DFT results

Task: estimate the rev-vdW-DF2 result for the band of the O-H stretch of OH bonded to Hf (one mode per cell) at the reacting site after the step Hf-O-H* + Hf(NMe2)4 → Hf-O-Hf(NMe2)3* + HNMe2 (earlier: HfCl4 binds at O-H and loses Cl as HCl, then H2O replaces the grafted group's Cl with OH, releasing HCl (three times)) on (101) surface of α-cristobalite SiO<sub>2</sub> with 4.9 Q³ silanols/nm² (1.6 nm² supercell) (remark: such values missed their lab check in r2SCAN+rVV10; the product may have lower forms).
Answer: harmonic normal-mode frequency 3737 cm^-1